Relaxed structures from a DFT study of the aqueous equilibrium [Ce(H2O)8]³⁺ + C4H4O4²⁻ ⇌ [Ce(C4H4O4)(H2O)8]⁺; ligand, in any protonation state: succinate

They can include metastable forms and fragments. Learned potentials proposed many of the starting structures.

A dissolved species (4 C, 1 Ce, 14 H and 9 O atoms, charge +1, doublet), relaxed in B3LYP-D4 in a continuum of water:
28
pbc="F F F"
Ce -0.744 -0.142 0.512
O 0.65 1.755 0.081
C 1.926 1.647 -0.041
O 2.696 1.605 0.944
C 2.48 1.543 -1.454
C 1.674 0.609 -2.375
C 1.668 -0.838 -1.886
O 0.948 -1.104 -0.85
O 2.352 -1.699 -2.471
H 3.533 1.234 -1.403
H 2.457 2.559 -1.884
H 2.106 0.643 -3.383
H 0.632 0.961 -2.433
O -2.434 -1.403 -0.973
O -2.27 0.044 2.58
O 0.975 0.013 2.431
O -0.68 -2.498 1.552
O -2.457 1.576 -0.35
H -2.374 -2.372 -0.957
H -3.38 -1.202 -0.887
H -2.054 -0.498 3.356
H -3.228 -0.049 2.456
H 1.394 -0.822 2.688
H 1.704 0.596 2.106
H -1.502 -2.841 1.937
H -0.347 -3.208 0.98
H -3.403 1.403 -0.223
H -2.319 2.49 -0.054

A dissolved species (4 C, 1 Ce, 16 H and 10 O atoms, charge +1, doublet), relaxed in B3LYP-D4 in a continuum of water:
31
pbc="F F F"
Ce 0.544 -0.399 -0.43
O 0.866 1.546 1.185
C 0.397 0.805 2.107
O 0.705 -0.426 2.148
C -0.655 1.367 3.035
C -1.872 1.866 2.233
C -2.5 0.83 1.298
O -1.713 0.132 0.564
O -3.744 0.722 1.256
H -0.225 2.217 3.587
H -0.953 0.597 3.76
H -1.564 2.714 1.597
H -2.642 2.239 2.92
O 1.691 1.595 -1.65
O -1.082 0.532 -2.272
O 1.327 -1.317 -2.733
O -1.421 -2.16 -0.797
O 1.215 -2.854 0.159
O 3.115 -0.551 -0.151
H 3.639 -0.19 -0.884
H -1.721 -2.243 -1.716
H 1.745 -2.192 -2.699
H 2.002 -3.221 -0.273
H -1.919 0.709 -1.811
H 1.375 2.47 -1.373
H -2.049 -1.543 -0.368
H 0.478 -3.424 -0.116
H 1.615 1.59 -2.618
H 3.52 -1.406 0.061
H 0.625 -1.395 -3.398
H -0.798 1.391 -2.622

A dissolved species (4 C, 1 Ce, 12 H and 8 O atoms, charge +1, doublet), relaxed in B3LYP-D4 in a continuum of water:
25
pbc="F F F"
Ce -0.415 -1.184 0.218
O 0.206 0.477 -1.366
C 0.389 1.705 -1.028
O -0.559 2.489 -0.794
C 1.819 2.173 -0.824
C 2.217 2.151 0.67
C 2.263 0.756 1.288
O 1.142 0.119 1.374
O 3.339 0.287 1.694
H 2.505 1.541 -1.406
H 1.905 3.209 -1.181
H 3.207 2.615 0.778
H 1.495 2.753 1.246
O -2.095 0.717 0.619
O -2.204 -1.66 -1.57
O 0.718 -3.21 -0.848
O -1.915 -2.033 2.098
H -2.571 -1.41 2.452
H 1.008 -3.134 -1.772
H -2.869 -0.966 -1.708
H -3.009 0.563 0.334
H -2.397 -2.863 1.952
H -2.705 -2.49 -1.515
H -1.757 1.471 0.072
H 0.282 -4.076 -0.784

A dissolved species (4 C, 1 Ce, 16 H and 10 O atoms, charge +1, doublet), relaxed in B3LYP-D4 in a continuum of water:
31
pbc="F F F"
Ce 1.645 -0.4 -0.11
O -0.57 -0.509 -1.149
C -1.263 0.166 -1.976
O -0.771 0.839 -2.918
C -2.777 0.152 -1.805
C -3.244 -0.481 -0.5
C -2.663 0.195 0.711
O -2.356 1.376 0.77
O -2.516 -0.621 1.761
H -3.204 -0.402 -2.657
H -3.138 1.187 -1.901
H -4.34 -0.392 -0.408
H -3.01 -1.554 -0.453
O 1.803 1.007 -2.268
O 0.467 1.673 1.006
O 3.585 1.317 0.188
O 2.946 -0.885 2.117
O 2.609 -2.129 -1.047
O 0.143 -1.955 1.391
H 0.863 1.009 -2.616
H 2.853 -1.784 2.471
H 3.036 -2.877 -1.478
H 3.443 2.202 -0.183
H 0.753 1.964 1.886
H -0.772 -1.648 1.518
H 2.051 1.937 -2.155
H -2.213 -0.107 2.535
H 2.736 -0.299 2.862
H 0.49 -2.101 2.285
H 3.924 1.466 1.085
H -0.511 1.656 1.037

A dissolved species (4 C, 1 Ce, 18 H and 11 O atoms, charge +1, doublet), relaxed in B3LYP-D4 in a continuum of water:
34
pbc="F F F"
Ce -0.69 0.036 -0.987
O 1.193 0.732 0.332
C 1.378 1.528 1.315
O 0.885 2.683 1.365
C 2.236 1.042 2.474
C 2.533 -0.456 2.452
C 1.28 -1.321 2.343
O 0.229 -0.933 2.932
O 1.352 -2.391 1.666
H 3.178 1.615 2.444
H 1.73 1.339 3.405
H 3.048 -0.736 3.388
H 3.212 -0.715 1.627
O 1.382 -1.078 -2.126
O -1.695 0.041 1.355
O -0.219 1.3 -3.188
O -3.182 0.647 -1.337
O -0.508 -2.405 -0.22
O -1.731 -1.516 -2.825
O -0.978 2.574 -0.545
H -2.517 -0.46 1.461
H 1.712 -1.831 -1.61
H -0.313 2.751 0.182
H -1.153 -2.243 -3.107
H -0.64 2.171 -3.267
H -3.586 1.201 -0.651
H 2.141 -0.479 -2.208
H -1.981 -1.06 -3.644
H 0.139 -2.482 0.54
H -0.424 0.835 -4.015
H -3.789 -0.102 -1.453
H -1.343 -2.773 0.108
H -1.839 2.85 -0.195
H -1.041 -0.366 1.987

A dissolved species (4 C, 1 Ce, 16 H and 10 O atoms, charge +1, doublet), relaxed in B3LYP-D4 in a continuum of water:
31
pbc="F F F"
Ce -0.634 0.39 -0.281
O 1.552 -0.122 -1.137
C 2.362 -1.123 -1.114
O 3.188 -1.349 -2.019
C 2.283 -2.041 0.103
C 2.718 -1.343 1.404
C 1.865 -0.134 1.759
O 0.591 -0.279 1.691
O 2.408 0.948 2.081
H 2.916 -2.923 -0.065
H 1.24 -2.383 0.202
H 2.625 -2.063 2.234
H 3.772 -1.035 1.349
O -3.132 0.577 -1.136
O -0.833 2.205 -2.122
O 0.784 2.482 0.432
O -0.975 -1.346 -2.2
O -1.882 -1.637 0.751
O -2.014 1.717 1.48
H -3.51 1.47 -1.095
H -1.581 1.822 2.342
H -1.71 2.559 -2.338
H -0.27 -1.323 -2.867
H 1.386 2.148 1.14
H -1.847 -1.688 1.719
H -2.902 1.381 1.679
H 0.254 3.18 0.847
H -1.805 -1.289 -2.699
H -3.772 0.014 -0.672
H -2.809 -1.8 0.516
H -0.267 2.981 -1.985

A dissolved species (4 C, 1 Ce, 18 H and 11 O atoms, charge +1, doublet), relaxed in B3LYP-D4 in a continuum of water:
34
pbc="F F F"
Ce -0.58 0.043 -1.014
O 1.198 0.77 0.42
C 1.305 1.569 1.412
O 0.78 2.71 1.433
C 2.108 1.106 2.619
C 2.431 -0.387 2.632
C 1.202 -1.277 2.462
O 0.113 -0.902 2.99
O 1.329 -2.35 1.801
H 3.042 1.693 2.634
H 1.549 1.404 3.519
H 2.896 -0.648 3.599
H 3.16 -0.644 1.85
O 1.632 -0.677 -2.172
O -1.705 -0.012 1.263
O -0.414 1.454 -3.191
O -3.124 0.394 -1.457
O -0.326 -2.39 -0.275
O -1.376 -1.531 -2.932
O -1.063 2.565 -0.513
H -2.517 -0.539 1.309
H 1.556 -1.451 -2.753
H -0.415 2.753 0.224
H -0.83 -2.315 -3.104
H -1.029 2.201 -3.261
H -3.637 -0.402 -1.666
H 2.332 -0.903 -1.538
H -1.551 -1.142 -3.803
H -1.166 -2.816 -0.048
H -0.485 0.979 -4.034
H -3.623 0.846 -0.758
H 0.24 -2.453 0.548
H -1.942 2.743 -0.144
H -1.088 -0.394 1.947

A dissolved species (4 C, 1 Ce, 18 H and 11 O atoms, charge +1, doublet), relaxed in B3LYP-D4 in a continuum of water:
34
pbc="F F F"
Ce -0.918 -0.486 -0.609
O 1.427 -0.255 -0.12
C 2.19 -0.578 0.855
O 2.088 -1.662 1.48
C 3.233 0.443 1.275
C 2.586 1.655 1.977
C 1.725 2.51 1.046
O 2.273 3.098 0.087
O 0.471 2.589 1.3
H 3.95 -0.031 1.959
H 3.778 0.784 0.381
H 1.988 1.319 2.836
H 3.394 2.298 2.359
O -0.323 -2.571 0.799
O -1.128 2.057 -0.745
O -3.152 -1.229 0.452
O -2.768 -0.024 -2.385
O 0.281 0.161 -2.829
O -1.033 -2.579 -2.118
O -0.9 0.38 1.814
H -1.513 -2.486 -2.956
H -0.365 1.223 1.781
H -3.289 0.783 -2.24
H -0.141 -0.141 -3.649
H 0.599 -2.352 1.119
H -3.784 -1.68 -0.131
H -0.516 2.423 -0.043
H -1.767 0.627 2.169
H 1.205 -0.128 -2.893
H -3.086 -1.79 1.242
H -3.422 -0.728 -2.52
H -0.861 -2.688 1.596
H -1.384 -3.384 -1.704
H -0.837 2.442 -1.585

A dissolved species (4 C, 1 Ce, 20 H and 12 O atoms, charge +1, doublet), relaxed in B3LYP-D4 in a continuum of water:
37
pbc="F F F"
Ce 1.004 -0.4 -0.335
O -2.041 0.449 2.366
C -1.805 1.514 1.732
O -0.748 2.204 1.9
C -2.829 1.997 0.71
C -3.436 0.858 -0.111
C -2.399 -0.019 -0.802
O -1.211 0.434 -0.889
O -2.743 -1.142 -1.252
H -3.633 2.508 1.267
H -2.36 2.749 0.061
H -4.095 1.268 -0.895
H -4.068 0.206 0.508
O 3.469 0.501 -0.18
O 0.988 2.254 -0.216
O 2.686 -1.807 -1.806
O 2.244 -2.269 1.055
O -0.571 -1.604 1.36
O -0.308 -2.223 -1.655
O 1.336 0.525 2.093
O 1.197 0.515 -2.781
H 2.057 0.904 -3.005
H 4.147 -0.177 -0.334
H -1.123 -0.906 1.797
H 1.682 -2.494 1.814
H 2.271 -2.121 -2.624
H 0.568 1.145 2.224
H -1.265 -1.949 -1.568
H 0.288 2.428 0.46
H -1.204 -2.166 0.887
H -0.252 -3.128 -1.314
H 0.646 2.628 -1.042
H 3.702 0.908 0.669
H 1.231 -0.167 2.762
H 3.101 -2.019 1.435
H 2.929 -2.613 -1.322
H 0.547 1.211 -2.967

A dissolved species (4 C, 1 Ce, 18 H and 11 O atoms, charge +1, doublet), relaxed in B3LYP-D4 in a continuum of water:
34
pbc="F F F"
Ce -0.3 -0.121 1.209
O 0.896 2.709 -2.634
C 0.184 1.686 -2.739
O -0.984 1.579 -2.222
C 0.724 0.489 -3.524
C 1.951 -0.171 -2.86
C 1.576 -0.855 -1.557
O 1.372 -0.107 -0.539
O 1.44 -2.104 -1.532
H 1.03 0.854 -4.517
H -0.072 -0.255 -3.669
H 2.373 -0.916 -3.548
H 2.717 0.594 -2.66
O -2.46 -1.38 1.926
O -1.66 -0.616 -0.912
O 1.452 1.572 2.118
O -1.387 1.04 3.291
O -1.068 2.16 0.359
O 0.873 -1.153 3.276
O 0.193 -2.617 0.751
H -2.533 -1.593 2.87
H -2.63 -2.214 1.46
H -1.373 -1.431 -1.349
H -1.435 0.127 -1.544
H 1.561 2.347 1.544
H 2.347 1.216 2.237
H -2.317 1.296 3.183
H -0.928 1.856 3.547
H -1.089 2.107 -0.64
H -1.953 2.443 0.635
H 0.708 -0.712 4.125
H 0.711 -2.096 3.437
H 0.672 -2.567 -0.128
H -0.59 -3.169 0.606

A dissolved species (4 C, 1 Ce, 16 H and 10 O atoms, charge +1, doublet), relaxed in B3LYP-D4 in a continuum of water:
31
pbc="F F F"
Ce 0.929 -0.162 0.32
O -0.745 -1.156 -1.134
C -1.988 -1.309 -0.854
O -2.402 -2.168 -0.041
C -2.972 -0.332 -1.482
C -3.2 0.893 -0.56
C -1.887 1.601 -0.264
O -1.151 1.102 0.658
O -1.534 2.584 -0.962
H -3.937 -0.835 -1.638
H -2.585 0.004 -2.455
H -3.651 0.56 0.386
H -3.892 1.585 -1.06
O -0.381 -1.877 1.765
O 2.489 -2.165 0.884
O 3.381 0.734 0.576
O 1.137 2.156 -0.821
O 1.214 0.524 2.788
O 2.146 -0.676 -1.919
H -0.743 -1.523 2.591
H 1.549 2.155 -1.699
H 3.144 -2.393 0.205
H 1.601 -0.572 -2.715
H 1.733 1.332 2.932
H 3.891 0.383 1.323
H 0.204 2.476 -0.951
H 3.463 1.699 0.64
H 2.946 -0.153 -2.086
H -1.165 -2.131 1.214
H 0.392 0.656 3.288
H 2.015 -2.991 1.072

A dissolved species (4 C, 1 Ce, 20 H and 12 O atoms, charge +1, doublet), relaxed in B3LYP-D4 in a continuum of water:
37
pbc="F F F"
Ce 1.012 -0.398 -0.318
O -2.073 0.459 2.343
C -1.815 1.525 1.717
O -0.754 2.202 1.906
C -2.819 2.023 0.682
C -3.422 0.894 -0.156
C -2.381 0.014 -0.835
O -1.188 0.457 -0.898
O -2.725 -1.104 -1.299
H -3.628 2.538 1.228
H -2.333 2.774 0.045
H -4.065 1.314 -0.948
H -4.069 0.243 0.449
O 3.483 0.448 -0.07
O 1.014 2.252 -0.184
O 2.715 -1.777 -1.79
O 2.169 -2.359 1.015
O -0.609 -1.601 1.345
O -0.291 -2.202 -1.665
O 1.31 0.496 2.124
O 1.232 0.536 -2.757
H 2.091 0.939 -2.962
H 4.158 -0.228 -0.238
H -1.16 -0.9 1.78
H 1.591 -2.58 1.764
H 2.333 -2.038 -2.643
H 0.547 1.123 2.247
H -1.246 -1.923 -1.591
H 0.31 2.425 0.488
H -1.24 -2.153 0.859
H -0.244 -3.109 -1.326
H 0.673 2.622 -1.012
H 3.705 0.827 0.795
H 1.189 -0.198 2.79
H 3.033 -2.157 1.407
H 2.92 -2.611 -1.34
H 0.577 1.225 -2.951

A dissolved species (4 C, 1 Ce, 14 H and 9 O atoms, charge +1, doublet), relaxed in B3LYP-D4 in a continuum of water:
28
pbc="F F F"
Ce -1.124 -0.347 0.152
O 1.999 0.422 2.238
C 2.052 -0.065 1.085
O 1.178 -0.893 0.637
C 3.13 0.385 0.11
C 2.624 1.551 -0.78
C 1.329 1.177 -1.484
O 0.237 1.382 -0.838
O 1.359 0.628 -2.609
H 4.015 0.725 0.665
H 3.414 -0.466 -0.527
H 3.398 1.782 -1.525
H 2.451 2.44 -0.156
O -3.573 -1.177 -0.11
O -1.146 -2.913 0.519
O -0.826 -0.983 -2.304
O -2.654 1.719 0.13
O -0.719 0.371 2.574
H -4.116 -0.694 -0.753
H -3.685 -2.115 -0.334
H -0.367 -3.265 0.98
H -1.912 -3.296 0.978
H -0.619 -1.913 -2.487
H -0.04 -0.457 -2.61
H -2.209 2.578 0.209
H -3.396 1.751 0.755
H -1.068 1.239 2.833
H 0.27 0.434 2.652

A dissolved species with 12 outer waters (4 C, 1 Ce, 44 H and 24 O atoms, charge +1, doublet), relaxed in B3LYP-D4 in a continuum of water:
73
pbc="F F F"
Ce -0.138 0.352 -0.531
O -3.299 1.19 2.251
C -2.903 2.278 1.731
O -1.793 2.817 2.014
C -3.823 2.956 0.722
C -4.471 1.981 -0.263
C -3.473 1.154 -1.065
O -2.244 1.467 -0.963
O -3.889 0.206 -1.778
H -4.617 3.461 1.299
H -3.259 3.737 0.194
H -5.098 2.534 -0.983
H -5.147 1.281 0.251
O 2.478 0.849 -0.317
O -0.013 2.943 -0.176
O 1.48 -1.343 -1.985
O 0.619 -1.838 0.775
O -2.058 -0.808 0.791
O -1.524 -1.079 -2.217
O 0.211 1.018 1.988
O 0.324 1.501 -2.79
H 1.215 1.91 -2.842
H 2.953 -0.004 -0.211
H -2.543 -0.174 1.364
H 0.426 -1.754 1.729
H 0.93 -2.142 -1.978
H -0.546 1.629 2.194
H -2.45 -0.732 -2.116
H -0.631 3.127 0.563
H -1.992 -1.643 1.305
H -1.492 -1.988 -1.826
H 0.827 3.418 0.025
H 2.692 1.352 0.493
H 0.132 0.239 2.58
H 1.591 -1.948 0.695
H 2.231 -1.573 -1.411
H 0.222 0.891 -3.557
O 3.816 -0.498 2.723
H 3.284 -0.894 3.43
H 3.441 0.407 2.6
O 2.448 4.166 0.163
H 2.756 3.783 -0.685
H 2.748 3.539 0.848
O 2.698 2.014 2.232
H 1.737 1.772 2.287
H 2.872 2.644 2.948
O 0.516 -4.524 -3.018
H 1.256 -5.077 -2.726
H 0.921 -3.854 -3.614
O 3.365 -1.677 0.346
H 4.078 -2.279 0.085
H 3.607 -1.325 1.247
O -0.101 -1.32 3.509
H -0.883 -0.861 3.931
H 0.545 -1.462 4.216
O -0.422 -0.409 -4.654
H 0.275 -1.073 -4.825
H -0.889 -0.757 -3.859
O -2.18 0.072 4.426
H -2.903 -0.443 4.813
H -2.575 0.516 3.624
O -1.927 -3.123 2.358
H -1.201 -2.729 2.886
H -1.505 -3.821 1.835
O -1.03 -3.456 -0.955
H -0.449 -3.892 -1.62
H -0.432 -3.036 -0.303
O 2.823 2.672 -2.272
H 3.621 2.618 -2.819
H 2.877 1.917 -1.637
O 1.6 -2.416 -4.569
H 1.904 -1.926 -3.777
H 2.383 -2.533 -5.129

A dissolved species with 12 outer waters (4 C, 1 Ce, 44 H and 24 O atoms, charge +1, doublet), relaxed in B3LYP-D4 in a continuum of water:
73
pbc="F F F"
Ce 0.57 -0.133 -0.128
O -2.776 1.495 2.024
C -2.305 2.419 1.294
O -1.202 2.989 1.549
C -3.089 2.854 0.062
C -3.693 1.69 -0.725
C -2.688 0.63 -1.148
O -1.455 0.905 -1.051
O -3.118 -0.481 -1.572
H -3.905 3.51 0.412
H -2.434 3.465 -0.573
H -4.169 2.072 -1.645
H -4.492 1.189 -0.162
O 3.089 0.601 0.153
O 0.725 2.64 -0.315
O 2.202 -1.904 -1.209
O 1.496 -1.813 1.696
O -1.456 -0.825 1.476
O -0.826 -1.917 -1.375
O 0.703 1.121 2.162
O 1.253 0.57 -2.538
H 2.229 0.706 -2.599
H 3.501 0.565 -0.743
H -1.909 0.02 1.719
H 1.017 -1.706 2.551
H 1.875 -2.053 -2.12
H -0.005 1.812 2.143
H -1.73 -1.529 -1.497
H -0.019 2.919 0.273
H -2.183 -1.384 1.13
H -0.929 -2.839 -1.016
H 0.459 2.893 -1.225
H 3.2 1.541 0.424
H 0.489 0.541 2.913
H 2.45 -1.621 1.889
H 2.126 -2.776 -0.764
H 0.839 1.417 -2.814
O 4.101 -1.101 2.004
H 4.715 -1.734 1.603
H 3.898 -0.445 1.291
O -0.13 -1.192 3.792
H -0.438 -1.757 4.516
H -0.829 -1.208 3.095
O 1.675 -4.149 0.38
H 2.304 -4.784 0.752
H 1.596 -3.413 1.038
O -5.034 0.015 2.114
H -5.136 -0.193 3.055
H -4.253 0.625 2.065
O -2.713 -4.214 1.674
H -3.178 -3.415 1.326
H -2.255 -3.908 2.471
O -3.934 -2.007 0.61
H -4.395 -1.337 1.174
H -3.767 -1.549 -0.242
O 3.952 0.904 -2.424
H 4.221 1.859 -2.393
H 4.611 0.439 -2.96
O 4.399 3.548 -2.063
H 4.034 3.591 -1.146
H 5.322 3.833 -1.984
O -0.942 -4.441 -0.439
H -1.526 -4.422 0.356
H -0.023 -4.48 -0.092
O 0.719 -1.915 -3.677
H 0.912 -0.961 -3.556
H 0.034 -2.059 -2.986
O 3.184 3.348 0.395
H 2.217 3.251 0.177
H 3.239 3.94 1.159
O 0.047 3.025 -2.985
H 0.435 3.702 -3.561
H -0.902 3.02 -3.191
